DFT results

SiO₂ on a 4H-SiC(112̄0) substrate, interstitial C (charge -2; 6.5 Å into the 4H-SiC from the interface; nearest its centre are C at 0.0 Å, C at 1.5 Å and Si at 1.7 Å) in a stack by PBEsol on HSE06 geometries (remark: atoms' shifts narrowly missed their lab check; one small model of the interface) → defect-induced initial-state C 1s core-level shift for one atom 3.2 Å from the defect center -0.58 eV, defect-induced Si 2p XPS binding energy shift in the initial-state approximation, averaged over 2 atoms located 3.3 Å from the center of the defect -0.56 eV, defect-induced initial-state Si 2p core-level shift for one atom 3.7 Å from the defect center -0.90 eV